Computed values

| Formula | Space group | System | Functional | Remark | Result |
|---|---|---|---|---|---|
| amorphous SiO2 | - | reaction Si-O + NH3 → Si-NH2 + H-O of one molecule with one Si-O bond, at one 1.63 Å bond picked for a low transition state, with the attacked Si bonded to 4 O, and the leaving O to 2 Si at an angle of 143° to the bond | PBE0-D3(BJ) on r²SCAN+rVV10 geometries | barely checked against measurements; a learned potential made the glass; other bonds change too; probably about 0.2 eV too low, to judge by coupled cluster on molecules; includes the molecule's move from another atom, where it may react more easily | activation energy E$_a$ from the lowest-energy pre-reaction state at the bond 0.96 eV |
| gas-phase reaction GaMe2(OiPr) + NH3 → GaMe(NH2)(OiPr) + CH4 | - | - | transition-state theory on r²SCAN-D4//PBE0-D3(BJ) | not checked against measurements; the barrier from the reactants' complex may be much higher | log10 of the pseudo-first-order rate constant in s⁻¹ at 100 Pa of co-reactant and 200 °C -6.1; log10 of the pseudo-first-order rate constant in s⁻¹ at 100 Pa of co-reactant and 300 °C -4.6; log10 of the pseudo-first-order rate constant in s⁻¹ at 100 Pa of co-reactant and 400 °C -3.6 |
| F at an interstitial site in amorphous In-Ga-Zn oxide (In:Ga:Zn = 3:1:1 at. ratio) | - | site occupied as fluoride at defect charge -1, F shared by two In cations 2.20 and 2.26 Å away, electron chemical potential at the CBM, ½F$_2$ reference state | DD-PBE0 | a learned potential made the glass; not checked against measurements; one site in one model | defect formation energy E^f[X^q] for q = -1 -3.74 eV |
| free-standing (101) slab of polar orthorhombic (Pca21) HfO$_2$ with 8 cation layers | - | polar axis c, in-plane lattice relaxed, with areas as cut, with 1 × (OH⁻ added on the positive face and H⁺ added on the negative face) per 36 Å² cell | r²SCAN+rVV10 | not checked against measurements | polar displacement in the middle of the film as a fraction of the bulk value, along the bulk displacement direction 113 %; mid-film cation–anion polar displacement (in-plane magnitude) 0.225 Å; polar cation shift u$_⊥$ w.r.t. anions (film center, toward the + face) 0.235 Å |
| clean Si(001)-2×1 | - | reaction Si2H6(g) → SiH3* + SiH3* (dissociative adsorption; the two halves go to the two atoms of one dimer) at whichever two nearby dimer atoms give the lowest path (bare Si and bare Si), 2.36 nm² cell | r²SCAN+rVV10 | - | Si-Si distance at the transition state (a bond that the reaction forms, shorter of two) 2.51 Å; Si-Si distance at the transition state (a bond that the reaction forms, longer of two) 2.66 Å; d(Si–Si) at the TS (bond cleaved) 2.49 Å; lower bound on ν$_{imag}$ at the transition state 237 cm^-1 |
| surface reaction CH$_3$CHCHCCH_ads → CH$_3$CCHCCH_ads + H_ads on single-crystal Mo(321) | - | - | harmonic transition-state theory on RPBE//rev-vdW-DF2 | - | base-10 logarithm of the forward reaction rate constant in s⁻¹ at 200 °C 9.2; base-10 logarithm of the forward reaction rate constant in s⁻¹ at 300 °C 9.9; base-10 logarithm of the forward reaction rate constant in s⁻¹ at 400 °C 10.5; base-10 logarithm of the per-site reverse rate constant in s⁻¹ at 300 °C and unit coverages 1.8; log10 of the reactive sticking probability at 300 °C 0.0 |
| SiO$_2$ film on the Si(001) substrate in model 3 | - | Si dangling bond (backed by two Si and one O) (charge +1; 1.0 Å into the Si from the interface; nearest its centre are Si at 0.0 Å, O at 1.6 Å and Si at 2.3 Å) in a stack | PBEsol on HSE06 geometries | atoms' shifts narrowly missed their lab check; one small model of the interface | Si 2p ΔBE due to the defect (initial state, single atom, r = 3.4 Å from the defect centre) 0.45 eV; Si 2p ΔBE due to the defect (initial state, single atom, r = 3.6 Å from the defect centre) 0.52 eV; mean initial-state Si 2p core-level shift (CLS) in binding energy due to the defect for 2 atoms at 3.8 Å from its centre (lower in value of 2 inequivalent sets there) 0.33 eV; initial-state Si 2p core-electron binding energy shift (ΔCEBE) induced by the defect on one atom lying 3.8 Å from its centre, the higher in value of 2 classes at that radius 0.44 eV; O 1s ΔBE due to the defect (initial state, single atom, r = 3.8 Å from the defect centre) 0.52 eV; mean initial-state O 1s core-electron binding energy shift (ΔCEBE) induced by the defect on 2 atoms lying 3.9 Å from its centre 0.34 eV |
| 2H-WSe$_2$ | P6$_3$/mmc | substitutional hydrogen impurity at the selenium site (H$_{Se}$) | DD-RSH-CAM | this method missed its lab check on levels | luminescence band width at room temperature for capture of a hole by the defect with charge -1 0.16 eV |
| Mg in place of Ti at the (011) twin boundary in C54-phase TiSi$_2$ | - | 3.53 solute atoms per nm², axes named a < b < c | LAK + Landauer transport | the same calculation in r2SCAN missed its lab check on pure metals' clean boundaries; may not be converged | solute-induced increase in specific grain boundary resistance 1.39 fΩ m²; area-normalized resistance 2.21 fΩ m²; mean electron reflectance 57.6 %; Landauer conductance per unit cross-sectional area 0.2609 ×10¹⁵ S/m² |
| gas-phase reaction CoHBr → Co + HBr | - | - | ωB97M-V//PBE0-D3(BJ) | not checked against measurements | ΔH‡_298K for a single step 231.4 kJ/mol; single-step barrier height in Gibbs free energy at 298 K and 1 bar 231 kJ/mol; single-step barrier height in Gibbs free energy at 500 K and 1 bar 231 kJ/mol; single-step barrier height in Gibbs free energy at 700 K and 1 bar 233 kJ/mol |
| amorphous oxide with a metal composition of In:Ga:Zn = 1:4:1 | - | Ga atom (bonded to 5 O; 2.56 Å from the defect) at interstitial H (charge -1; as a hydroxyl; nearest metals Ga at 2.6 Å, In at 2.7 Å, In at 2.8 Å, In at 2.9 Å and Zn at 2.9 Å) | HSE06 on r²SCAN geometries | such values missed their lab check; a learned potential made the glass; metals trap two of the electrons, and in HSE06 such forms are almost never as stable as charge +1; includes a lasting rearrangement of the glass | ⁷¹Ga quadrupolar coupling constant C_Q -8.6 MHz |
| monoclinic Y$_2$Al$_3$Si$_2$ | C2/m | structure optimized with r2SCAN, axes chosen so that a > c > b | PBEsol + Boltzmann transport with a constant mean free path | the same calculation in r2SCAN missed its lab check | ordinary Hall coefficient R$_0$ in the weak-field limit at 295 K, averaged over directions (negative for electron-like carriers) 4.92 ×10⁻¹⁰ m³/C |